DFT results

Task: estimate the r²SCAN+rVV10 result for AgGeLi3 (P-6m2).
Answer: density 4.25 g/cm³, cohesive energy 2.68 eV/atom and states at Fermi level 0.322 per eV per atom

Q: What does r²SCAN+rVV10 give for F5O2Sn2Ta (P-1)?
A: The density is 5.77 g/cm³, the energy above competing phases is 71 meV/atom and the cohesive energy is 5.24 eV/atom.

Task: estimate the r²SCAN+rVV10 result for ClCsF4 (Immm).
Answer: density 3.78 g/cm³, energy above competing phases -66 meV/atom and cohesive energy 2.56 eV/atom

Q: What does r2SCAN give for F5GeO2P (I2_12_12_1)?
A: The density is 2.73 g/cm³, the energy above competing phases is -11 meV/atom and the cohesive energy is 4.44 eV/atom.

Q: What does r2SCAN give for FeMnSi (Pnma)?
A: The density is 6.28 g/cm³, the energy above competing phases is -27 meV/atom, the cohesive energy is 4.54 eV/atom and the states at Fermi level is 0.29 per eV per atom.

Q: What does r2SCAN give for Hf3NbOs4 (I4/mmm)?
A: The density is 17.21 g/cm³, the energy above competing phases is 29 meV/atom, the cohesive energy is 7.86 eV/atom and the states at Fermi level is 0.25 per eV per atom.

Q: What does PBE give for B4Ir3Zr (P6_3/m)?
A: The density is 13.30 g/cm³, the energy above competing phases is 0 meV/atom, the cohesive energy is 7.18 eV/atom and the states at Fermi level is 0.34 per eV per atom.

Q: What does r2SCAN give for CoSiW (Ama2)?
A: The density is 12.52 g/cm³, the energy above competing phases is -67 meV/atom, the cohesive energy is 6.17 eV/atom and the states at Fermi level is 0.22 per eV per atom.

Task: estimate the PBE result for Cu2La2S3Se (P2_1) (non-spin-polarized).
Answer: density 5.61 g/cm³ and cohesive energy 4.86 eV/atom

Task: estimate the r²SCAN+D4 result for H3PS (P2_1/c).
Answer: density 1.50 g/cm³

Q: What does r2SCAN give for Li2PtSi3 (P6_3/mmc)?
A: The density is 5.64 g/cm³, the energy above competing phases is -57 meV/atom, the cohesive energy is 4.33 eV/atom and the states at Fermi level is 0.03 per eV per atom.

Task: estimate the r2SCAN result for AuC2KN2 (R-3m).
Answer: density 3.97 g/cm³, energy above competing phases 165 meV/atom and cohesive energy 4.93 eV/atom
As measured, AuC2KN2 (R-3) has a density of 3.45 g/cm³ (298 K).

Task: estimate the r²SCAN+U result for SrMoO3 (P21/m).
Answer: density 5.99 g/cm³ and energy above competing phases -40 meV/atom
In the lab, SrMoO3 (cubic perovskite, Pm-3m) shows a density of 6.127 g/cm³ (theoretical density).

Q: What does PBE give for AsRu2V (Fm-3m)?
A: The density is 9.74 g/cm³, the energy above competing phases is 170 meV/atom, the cohesive energy is 5.57 eV/atom and the states at Fermi level is 1.42 per eV per atom.

Q: What does r2SCAN give for lithium hexafluorotitanate (Li2TiF6) (P-31m)?
A: The density is 3.23 g/cm³, the energy above competing phases is -51 meV/atom and the cohesive energy is 4.96 eV/atom.

Q: What does r²SCAN+rVV10 give for BrIrTe (P6_3mc)?
A: The density is 8.69 g/cm³ and the cohesive energy is 4.17 eV/atom.

Task: estimate the r2SCAN result for Fe4N7Zn4 (F-43m).
Answer: density 5.27 g/cm³, energy above competing phases 141 meV/atom, cohesive energy 3.82 eV/atom and states at Fermi level 0.43 per eV per atom

Q: What does r2SCAN give for Gd8Mg4Ni7 (Amm2)?
A: The density is 7.21 g/cm³, the energy above competing phases is 7 meV/atom, the cohesive energy is 4.02 eV/atom and the states at Fermi level is 0.71 per eV per atom.

Q: What does r2SCAN give for Fe4GdY (R-3m)?
A: The density is 7.79 g/cm³, the energy above competing phases is 34 meV/atom, the cohesive energy is 4.45 eV/atom and the states at Fermi level is 0.94 per eV per atom.

Task: estimate the r2SCAN result for Ta2O3I4 (R3).
Answer: density 5.09 g/cm³, energy above competing phases 57 meV/atom and cohesive energy 4.96 eV/atom

Task: estimate the PBE result for Ni2Sn2Y (P2_1/m).
Answer: density 7.53 g/cm³, energy above competing phases 21 meV/atom, cohesive energy 4.50 eV/atom and states at Fermi level 0.57 per eV per atom

Task: estimate the r²SCAN+U result for Fe2O(PO4) (I41md).
Answer: density 4.11 g/cm³
Experiment gives Fe2O(PO4) (Pnma) a density of 4.18 g/cm³ (single crystal, direct density measurement).

Task: estimate the r2SCAN result for FeO5S (P4/n).
Answer: density 3.67 g/cm³, cohesive energy 4.38 eV/atom and states at Fermi level 0.17 per eV per atom

Task: estimate the r2SCAN result for CuF5K2 (Pnma).
Answer: density 3.46 g/cm³, energy above competing phases 22 meV/atom and cohesive energy 3.69 eV/atom